Formula  Space group  Theory  Result
Na2LiGdI6  #5  r2SCAN+rVV10  sizes of spin moments (with spin-orbit coupling, Gd) 6.98 μB; net spin moment (with spin-orbit coupling) 6.98 μB per formula unit
Gd4CoAt5  #2  r2SCAN+rVV10  sizes of spin moments (with spin-orbit coupling, Gd) 7.09 μB; sizes of spin moments (with spin-orbit coupling, Co) 1.08 μB
Mn2AmCmO6  #31  r2SCAN+U  sizes of spin moments (with spin-orbit coupling, Mn) 3.35 μB; sizes of spin moments (with spin-orbit coupling, Am) 5.17 μB; sizes of spin moments (with spin-orbit coupling, Cm) 6.21 μB; net spin moment (with spin-orbit coupling) 4.57 μB per formula unit
Tl3PaV2Se6  #12  r2SCAN+rVV10  sizes of spin moments (with spin-orbit coupling, V) 2.38 μB
TlMgVCl6  #15  r2SCAN+U+rVV10  sizes of spin moments (with spin-orbit coupling, V) 1.75 μB; net spin moment (with spin-orbit coupling) 2.00 μB per formula unit
FeTe2O5Cl  #14  r2SCAN+U+rVV10  sizes of spin moments (with spin-orbit coupling, Fe) 3.93 μB
TlCuMnCl6  C2  r2SCAN+U+rVV10  sizes of spin moments (with spin-orbit coupling, Cu) 0.59 μB; sizes of spin moments (with spin-orbit coupling, Mn) 3.80 μB; net spin moment (with spin-orbit coupling) 5.00 μB per formula unit
AgCrSnS3  #63  r²SCAN  sizes of spin moments (with spin-orbit coupling, Cr) 2.75 μB
VI2 (vanadium diiodide)  #166  r2SCAN+U+rVV10  sizes of spin moments (with spin-orbit coupling, V) 2.70 μB
RbAuNpTe3  #63  r2SCAN+rVV10  sizes of spin moments (with spin-orbit coupling, Np) 3.18 μB
RaW(PO4)2  #12  r2SCAN+U  sizes of spin moments (with spin-orbit coupling, W) 0.91 μB
Ca2SnMoO6  P21/c  r²SCAN  sizes of spin moments (with spin-orbit coupling, Mo) 1.07 μB; net spin moment (with spin-orbit coupling) 2.00 μB per formula unit